PET-OMAD-S+D3(BJ) (machine-learned potential) run on GaBNAs (No. 187) (remark: without LO-TO splitting) finished: top optical phonon = 917 cm-1
PET-OMat-S+D3(BJ) (machine-learned potential) run on AsSeCl (No. 156) (remark: without LO-TO splitting) finished: top optical phonon = 282 cm-1
r2SCAN+D3(BJ) run on GaS (C2/m) (remark: without LO-TO splitting) finished: top optical phonon = 377 cm-1; vs measured: GaS (β, P63/mmc): highest zone-centre phonon = 357.6 cm⁻¹ (298 K, A1g mode, Raman)
r²SCAN run on Sr2Mn2OTe2F2 (No. 139), [110] axis strained by -1.5%, remaining dimensions unchanged (remark: without LO-TO splitting) finished: top optical phonon = 373 cm-1